According to r2SCAN+U, trititanium pentoxide (P1, No. 1) has an electron density of states mass of 5.7 m_e, an effective density of conduction states at 300 K of 3.4e+20 per cm³, a distance to the next conduction band of its spin of 0.10 eV, a hole mass of 18 m_e, a hole density of states mass of 12 m_e and an effective density of valence states at 300 K of 9.9e+20 per cm³.

At the r2SCAN+rVV10 level, Rb3NaS2 (Ibam) shows an electron density of states mass of 0.33 m_e, an effective density of conduction states at 300 K of 4.8e+18 per cm³, a distance to the next conduction band of 1.37 eV, a hole mass of 5.0 m_e, a hole density of states mass of 6.1 m_e and an effective density of valence states at 300 K of 3.8e+20 per cm³.

According to r²SCAN, ilmenite silver antimonate has an electron density of states mass of 0.26 m_e, an effective density of conduction states at 300 K of 3.3e+18 per cm³, a distance to the next conduction band of 4.20 eV, a hole mass of 2.5 m_e, a hole density of states mass of 9.6 m_e and an effective density of valence states at 300 K of 7.4e+20 per cm³.

According to r²SCAN, Na6OsO6 (R-3, No. 148) has an electron density of states mass of 11 m_e, an effective density of conduction states at 300 K of 9.5e+20 per cm³, a distance to the next conduction band of its spin of 0.54 eV, a hole mass of 8.8 m_e, a hole density of states mass of 11 m_e and an effective density of valence states at 300 K of 9.3e+20 per cm³.

At the r2SCAN+rVV10 level, Rb3NaTe2 (Ibam, No. 72) shows an electron density of states mass of 0.26 m_e, an effective density of conduction states at 300 K of 3.4e+18 per cm³, a distance to the next conduction band of 1.11 eV, a hole mass of 6.0 m_e, a hole density of states mass of 6.8 m_e and an effective density of valence states at 300 K of 4.5e+20 per cm³.

At the r2SCAN+rVV10 level, Tl2HCl3 (P-1, No. 2) shows an electron density of states mass of 1.1 m_e, an effective density of conduction states at 300 K of 2.9e+19 per cm³, a distance to the next conduction band of 0.02 eV, a hole mass of 1.4 m_e, a hole density of states mass of 3.4 m_e and an effective density of valence states at 300 K of 1.5e+20 per cm³.

At the r2SCAN+rVV10 level, Ba2CeThP4 (P2/m, No. 10) shows an electron density of states mass of 2.5 m_e, an effective density of conduction states at 300 K of 9.7e+19 per cm³, a distance to the next conduction band of 0.00 eV, a hole mass of 0.84 m_e, a hole density of states mass of 1.5 m_e and an effective density of valence states at 300 K of 4.5e+19 per cm³.

According to r2SCAN+U, BaUTaO6 (P-31c) has an electron density of states mass of 12 m_e, an effective density of conduction states at 300 K of 1e+21 per cm³, a distance to the next conduction band of its spin of 0.00 eV, a distance to the conduction bottom of the other spin of 0.32 eV, a hole density of states mass of 25 m_e and an effective density of valence states at 300 K of 3.1e+21 per cm³.

According to r2SCAN+U, ZnVSF5 (P-1, No. 2) has an electron density of states mass of 8.9 m_e, an effective density of conduction states at 300 K of 6.7e+20 per cm³, a distance to the next conduction band of its spin of 0.17 eV, a hole mass of 15 m_e, a hole density of states mass of 10 m_e and an effective density of valence states at 300 K of 8.2e+20 per cm³.

At the r²SCAN level, Cs2AuBrF8 (Immm) shows an electron density of states mass of 33 m_e, an effective density of conduction states at 300 K of 4.7e+21 per cm³, a distance to the next conduction band of 1.24 eV, a hole mass of 9.6 m_e, a hole density of states mass of 11 m_e and an effective density of valence states at 300 K of 8.9e+20 per cm³.

According to r2SCAN+rVV10, Na2InGaTe4 (I-4, No. 82) has an electron density of states mass of 0.24 m_e, an effective density of conduction states at 300 K of 2.9e+18 per cm³, a distance to the next conduction band of 0.74 eV, a hole mass of 0.58 m_e, a hole density of states mass of 0.59 m_e and an effective density of valence states at 300 K of 1.1e+19 per cm³.

According to r²SCAN, LiSrGaN2 (C2/m, No. 12) has an electron density of states mass of 0.26 m_e, an effective density of conduction states at 300 K of 3.4e+18 per cm³, a distance to the next conduction band of 1.04 eV, a hole mass of 2.0 m_e, a hole density of states mass of 3.0 m_e and an effective density of valence states at 300 K of 1.3e+20 per cm³.